Formula; Case; Method; Remark; Thermochemical threshold energy at 0 K [eV]
the gas-phase dissociative electron attachment e⁻ + MoF5(NH2) → MoF5⁻ + NH2; -; PBE0-D3(BJ)//ωB97X-D3(BJ); not checked against measurements; -1.05
Se⁻ production from gas-phase SeF by electron attachment with F atom loss; -; CCSD(T)//ωB97X-D3(BJ); not checked against measurements; 1.41
gas-phase ion-pair process e⁻ + SiCl3(OH) → SiCl3⁺ + OH⁻ + e⁻; -; B2GP-PLYP-D3(BJ)//ωB97X-D3(BJ); not checked against measurements; 11.56
gas-phase dissociative electron attachment e⁻ + ZrEtCl3 → ZrCl3⁻ + C2H5; -; ωB97M-V//ωB97X-D3(BJ); "not checked against measurements; a ground state's spin is unsure"; 1.38
Cl-loss channel forming Se(NH2)⁻ in DEA to gaseous SeCl(NH2); -; PBE0-D3(BJ)//ωB97X-D3(BJ); not checked against measurements; 1.34
the gas-phase dissociative electron attachment e⁻ + CHClBr2 → CClBr2 + H⁻; -; r2SCAN-D4//ωB97X-D3(BJ); not checked against measurements; 3.03
gas-phase ion-pair formation e⁻ + ZrCl4(thf) → ZrCl3(thf)⁺ + Cl⁻ + e⁻; thf: tetrahydrofuran; PBE0-D3(BJ)//ωB97X-D3(BJ); not checked against measurements; 6.90
ionizing collision of an electron with a free SeHI molecule producing SeI + H⁺ + 2e; -; B2GP-PLYP-D3(BJ)//ωB97X-D3(BJ); not checked against measurements; 16.42
gas-phase EI fragmentation pathway AlH2(NH2) + e⁻ → [AlH2]⁺ + NH2 + 2e⁻; -; ωB97M-V//ωB97X-D3(BJ); not checked against measurements; 11.69
dissociative attachment process e + MoOCl(OH) → Cl⁻ + MoO(OH) in the gas phase; -; r2SCAN-D4//ωB97X-D3(BJ); not checked against measurements; 0.79
the gas-phase dissociative electron attachment e⁻ + RuEt(CO) → RuEt⁻ + CO; -; ωB97M-V//ωB97X-D3(BJ); "not checked against measurements; spin-contaminated"; 1.49
dissociative attachment process e + SnO(OH) → O⁻ + Sn(OH) in the gas phase; -; PBE0-D3(BJ)//ωB97X-D3(BJ); not checked against measurements; 2.14
the gas-phase dissociative electron attachment e⁻ + NbH4 → NbH3⁻ + H; -; CCSD(T)//ωB97X-D3(BJ); not checked against measurements; 1.40
O-loss channel forming FeCl⁻ in DEA to gaseous FeOCl; -; B2GP-PLYP-D3(BJ)//ωB97X-D3(BJ); "not checked against measurements; a ground state's spin is unsure"; 3.13
gas-phase dissociative electron attachment e⁻ + WF5(SMe) → WF4(SMe)⁻ + F; -; B2GP-PLYP-D3(BJ)//ωB97X-D3(BJ); "not checked against measurements; a ground state's spin is unsure"; 2.47
electron-impact ion-pair formation from gas-phase TiClBr2 giving TiClBr⁺ and Br⁻; -; PBE0-D3(BJ)//ωB97X-D3(BJ); not checked against measurements; 8.54
SbOBr2⁺ (rearranged) + Br + 2e⁻ channel in the electron ionization of gas-phase SbOBr3; -; r2SCAN-D4//ωB97X-D3(BJ); not checked against measurements; 11.05
the gas-phase dissociative ionization e⁻ + O2 → O⁺ + O + 2 e⁻; parent molecule: oxygen; B2GP-PLYP-D3(BJ)//ωB97X-D3(BJ); not checked against measurements; 18.69
gas-phase reaction e + ZrH → Zr⁺ + H + 2e; -; ωB97M-V//ωB97X-D3(BJ); "not checked against measurements; a ground state's spin is unsure; an atom's spin-orbit lowering may be too small"; 9.06
Fe(CO)3⁻ + N2 channel of dissociative attachment to Fe(CO)3(N2) in the gas phase; -; r2SCAN-D4//ωB97X-D3(BJ); "not checked against measurements; a ground state's spin is unsure"; -1.05
gas-phase dissociative ionization e⁻ + MoCp(CO)(NO) → MoCp(CO) + NO⁺ + 2 e⁻; -; r2SCAN-D4//ωB97X-D3(BJ); "not checked against measurements; a ground state's spin is unsure"; 13.31
gas-phase dissociative electron attachment e⁻ + WO2(NMe2)2 → WO2(NMe2) + NMe2⁻; -; r2SCAN-D4//ωB97X-D3(BJ); not checked against measurements; 3.31
gas-phase dissociative electron attachment e⁻ + Sn(allyl)Cl3 → SnCl3 + allyl⁻; -; ωB97M-V//ωB97X-D3(BJ); not checked against measurements; 1.75
gas-phase dissociative ionization e⁻ + ZnMe2(OMe2) → ZnMe(OMe2)⁺ + CH3 + 2 e⁻; -; ωB97M-V//ωB97X-D3(BJ); not checked against measurements; 8.40